First-principles data

* Sc6InAs2Te3 (#12): DFT-r2SCAN arsenic 4s occupation number per atom 1.6, EF-referenced center of mass of the occupied As 4s partial DOS -11.47 eV, arsenic 4p occupation number per atom 4.1, EF-referenced center of mass of the occupied As 4p partial DOS -3.37 eV, tellurium 5s occupation number per atom 1.7, EF-referenced center of mass of the occupied Te 5s partial DOS -12.39 eV
* Ba8RhPt2Sn (#65): DFT-r2SCAN barium 5p occupation number per atom 6.0, EF-referenced center of mass of the occupied Ba 5p partial DOS -14.15 eV, rhodium 4d occupation number per atom 9.1, EF-referenced center of mass of the occupied Rh 4d partial DOS -1.68 eV, platinum 5d occupation number per atom 9.6, EF-referenced center of mass of the occupied Pt 5d partial DOS -2.84 eV
* Mn5As (#12): DFT-r2SCAN manganese 3d occupation number per atom 5.7, EF-referenced center of mass of the occupied Mn 3d partial DOS -3.10 eV, arsenic 4s occupation number per atom 1.7, EF-referenced center of mass of the occupied As 4s partial DOS -12.27 eV, arsenic 4p occupation number per atom 4.1, EF-referenced center of mass of the occupied As 4p partial DOS -4.81 eV
* HfPd5Si (#123): DFT-r2SCAN hafnium 5d occupation number per atom 2.7, EF-referenced center of mass of the occupied Hf 5d partial DOS -3.88 eV, palladium 4d occupation number per atom 9.3, EF-referenced center of mass of the occupied Pd 4d partial DOS -4.06 eV, silicon 3p occupation number per atom 2.8, EF-referenced center of mass of the occupied Si 3p partial DOS -4.67 eV
* Ba2Zn2SnSi (#187): DFT-r2SCAN tin 5p occupation number per atom 4.2, EF-referenced center of mass of the occupied Sn 5p partial DOS -1.80 eV, silicon 3p occupation number per atom 4.2, EF-referenced center of mass of the occupied Si 3p partial DOS -1.80 eV
* YbNiIr (#74): DFT-r2SCAN ytterbium 5d occupation number per atom 2.1, EF-referenced center of mass of the occupied Yb 5d partial DOS -3.12 eV, ytterbium 4f occupation number per atom 13.6, EF-referenced center of mass of the occupied Yb 4f partial DOS -0.70 eV, nickel 3d occupation number per atom 8.8, EF-referenced center of mass of the occupied Ni 3d partial DOS -1.81 eV
* LaScAl4 (#166): DFT-r2SCAN lanthanum 5d occupation number per atom 2.6, EF-referenced center of mass of the occupied La 5d partial DOS -2.08 eV, lanthanum 4f occupation number per atom 0.2, EF-referenced center of mass of the occupied La 4f partial DOS -1.38 eV, scandium 3d occupation number per atom 1.8, EF-referenced center of mass of the occupied Sc 3d partial DOS -1.38 eV
* Cd2PoSe (#115): r2SCAN+rVV10 cadmium 4d occupation number per atom 10, Cd 4d-band center vs. VBM (occupied states) -8.42 eV, polonium 6p occupation number per atom 5.0, Po 6p-band center vs. VBM (occupied states) -1.82 eV, selenium 4p occupation number per atom 5.2, Se 4p-band center vs. VBM (occupied states) -2.56 eV
* Ca2OTe (#129): DFT-r2SCAN oxygen 2p occupation number per atom 5.4, O 2p-band center vs. VBM (occupied states) -2.37 eV, tellurium 5s occupation number per atom 1.8, Te 5s-band center vs. VBM (occupied states) -9.84 eV, tellurium 5p occupation number per atom 5.4, Te 5p-band center vs. VBM (occupied states) -1.36 eV
* Sr2Co2As2N (#12): DFT-r2SCAN cobalt 3d occupation number per atom 7.7, EF-referenced center of mass of the occupied Co 3d partial DOS -2.76 eV, arsenic 4s occupation number per atom 1.7, EF-referenced center of mass of the occupied As 4s partial DOS -11.32 eV, arsenic 4p occupation number per atom 4.3, EF-referenced center of mass of the occupied As 4p partial DOS -3.27 eV
* UHBrCl (#160): r2SCAN+rVV10 bromine 4p occupation number per atom 5.2, Br 4p-band center vs. VBM (occupied states) -4.47 eV, chlorine 3p occupation number per atom 5.3, Cl 3p-band center vs. VBM (occupied states) -5.40 eV
* Ba4PuN5 (#79): DFT-r2SCAN nitrogen 2p occupation number per atom 4.1, N 2p-band center vs. VBM (occupied states) -1.83 eV
* LiNpMo2O8 (C2): r2SCAN+U neptunium 6d occupation number per atom 1.1, Np 6d-band center vs. VBM (occupied states) -5.68 eV, neptunium 5f occupation number per atom 4.1, Np 5f-band center vs. VBM (occupied states) -0.24 eV, molybdenum 4d occupation number per atom 3.4, Mo 4d-band center vs. VBM (occupied states) -6.39 eV
* SrMg2Ga4Al (#166): DFT-r2SCAN gallium 4s occupation number per atom 1.4, EF-referenced center of mass of the occupied Ga 4s partial DOS -5.80 eV, gallium 4p occupation number per atom 2.5, EF-referenced center of mass of the occupied Ga 4p partial DOS -2.87 eV, aluminum 3p occupation number per atom 2.1, EF-referenced center of mass of the occupied Al 3p partial DOS -4.95 eV
* NpMgPd6 (#123): DFT-r2SCAN neptunium 6d occupation number per atom 2.7, EF-referenced center of mass of the occupied Np 6d partial DOS -3.15 eV, neptunium 5f occupation number per atom 3.9, EF-referenced center of mass of the occupied Np 5f partial DOS -1.43 eV, palladium 4d occupation number per atom 9.3, EF-referenced center of mass of the occupied Pd 4d partial DOS -2.66 eV
* AgMnSeF2 (#123): DFT-r2SCAN silver 4d occupation number per atom 9.8, EF-referenced center of mass of the occupied Ag 4d partial DOS -3.67 eV, manganese 3d occupation number per atom 5.0, EF-referenced center of mass of the occupied Mn 3d partial DOS -3.30 eV, selenium 4p occupation number per atom 4.8, EF-referenced center of mass of the occupied Se 4p partial DOS -2.78 eV
* CeUCl6 (#174): r2SCAN+U chlorine 3p occupation number per atom 5.4, Cl 3p-band center vs. VBM (occupied states) -4.02 eV
* Ba2PdCuZn6 (#225): DFT-r2SCAN barium 5p occupation number per atom 6.0, EF-referenced center of mass of the occupied Ba 5p partial DOS -14.17 eV, palladium 4d occupation number per atom 9.6, EF-referenced center of mass of the occupied Pd 4d partial DOS -3.64 eV, copper 3d occupation number per atom 9.8, EF-referenced center of mass of the occupied Cu 3d partial DOS -3.78 eV
* Sr2MnInSe5 (#36): r2SCAN+rVV10 manganese 3d occupation number per atom 5.3, EF-referenced center of mass of the occupied Mn 3d partial DOS -3.20 eV, indium 5s occupation number per atom 1.0, EF-referenced center of mass of the occupied In 5s partial DOS -6.58 eV, indium 5p occupation number per atom 1.6, selenium 4p occupation number per atom 4.9
* Y4RuIr2 (R-3m): DFT-r2SCAN yttrium 4d occupation number per atom 2.0, EF-referenced center of mass of the occupied Y 4d partial DOS -2.08 eV, ruthenium 4d occupation number per atom 7.6, EF-referenced center of mass of the occupied Ru 4d partial DOS -1.40 eV, iridium 5d occupation number per atom 8.1, EF-referenced center of mass of the occupied Ir 5d partial DOS -2.39 eV
* 6H-B Ba3NiSb2O9: r2SCAN+U barium 5p occupation number per atom 5.9, Ba 5p-band center vs. VBM (occupied states) -10.69 eV, nickel 3d occupation number per atom 8.2, Ni 3d-band center vs. VBM (occupied states) -2.59 eV, antimony 5s occupation number per atom 0.7, Sb 5s-band center vs. VBM (occupied states) -8.26 eV
* C10H13Cl2NO4 (P-1): r2SCAN+rVV10 nitrogen 2p occupation number per atom 3.7, N 2p-band center vs. VBM (occupied states) -7.80 eV, chlorine 3p occupation number per atom 5.0, Cl 3p-band center vs. VBM (occupied states) -3.59 eV
* C20H20Cu5N6O14 (#2): r2SCAN+rVV10 nitrogen 2p occupation number per atom 3.3, N 2p-band center vs. VBM (occupied states) -5.59 eV, hydrogen 1s occupation number per atom 0.6, H 1s-band center vs. VBM (occupied states) -6.64 eV
* Zr2Ga (I4/mcm): DFT-r2SCAN zirconium 4d occupation number per atom 3.0, EF-referenced center of mass of the occupied Zr 4d partial DOS -1.06 eV, gallium 4s occupation number per atom 1.1, EF-referenced center of mass of the occupied Ga 4s partial DOS -6.29 eV, gallium 4p occupation number per atom 2.5, EF-referenced center of mass of the occupied Ga 4p partial DOS -1.96 eV
* La8SbAs3Te4 (R-3m): r2SCAN+rVV10 lanthanum 5d occupation number per atom 2.1, lanthanum 4f occupation number per atom 0.2, EF-referenced center of mass of the occupied La 4f partial DOS -2.19 eV, antimony 5s occupation number per atom 1.4, EF-referenced center of mass of the occupied Sb 5s partial DOS -9.30 eV, antimony 5p occupation number per atom 3.7
* C12H9BrCl3NO (#2): r2SCAN+rVV10 carbon 2p occupation number per atom 2.7, C 2p-band center vs. VBM (occupied states) -5.08 eV, hydrogen 1s occupation number per atom 0.6, H 1s-band center vs. VBM (occupied states) -6.40 eV, oxygen 2p occupation number per atom 4.7, O 2p-band center vs. VBM (occupied states) -5.00 eV
* Fe2Pd6Ge (#69): DFT-r2SCAN iron 3d occupation number per atom 6.4, EF-referenced center of mass of the occupied Fe 3d partial DOS -3.99 eV, palladium 4d occupation number per atom 9.3, EF-referenced center of mass of the occupied Pd 4d partial DOS -3.18 eV, germanium 4s occupation number per atom 1.4, EF-referenced center of mass of the occupied Ge 4s partial DOS -9.61 eV
* RaPt2O6 (#162): DFT-r2SCAN platinum 5d occupation number per atom 7.3, EF-referenced center of mass of the occupied Pt 5d partial DOS -4.56 eV, oxygen 2p occupation number per atom 4.9, EF-referenced center of mass of the occupied O 2p partial DOS -3.49 eV
* C10H8N2O4S (#2): r2SCAN+rVV10 carbon 2p occupation number per atom 2.7, C 2p-band center vs. VBM (occupied states) -4.63 eV, hydrogen 1s occupation number per atom 0.6, H 1s-band center vs. VBM (occupied states) -5.90 eV, oxygen 2p occupation number per atom 4.9, O 2p-band center vs. VBM (occupied states) -2.99 eV
* Nb4Ga2C (Fd-3m): DFT-r2SCAN niobium 4d occupation number per atom 4.1, EF-referenced center of mass of the occupied Nb 4d partial DOS -2.53 eV, gallium 4s occupation number per atom 1.0, EF-referenced center of mass of the occupied Ga 4s partial DOS -7.14 eV, gallium 4p occupation number per atom 2.2, EF-referenced center of mass of the occupied Ga 4p partial DOS -2.88 eV
* TiTaSb (#139): DFT-r2SCAN titanium 3d occupation number per atom 3.0, EF-referenced center of mass of the occupied Ti 3d partial DOS -1.67 eV, tantalum 5d occupation number per atom 4.2, EF-referenced center of mass of the occupied Ta 5d partial DOS -2.33 eV, antimony 5s occupation number per atom 1.5, EF-referenced center of mass of the occupied Sb 5s partial DOS -10.62 eV
* CuSc7S5 (#63): DFT-r2SCAN copper 3d occupation number per atom 9.7, EF-referenced center of mass of the occupied Cu 3d partial DOS -3.25 eV, scandium 3d occupation number per atom 2.0, EF-referenced center of mass of the occupied Sc 3d partial DOS -2.84 eV, sulfur 3p occupation number per atom 4.8, EF-referenced center of mass of the occupied S 3p partial DOS -5.59 eV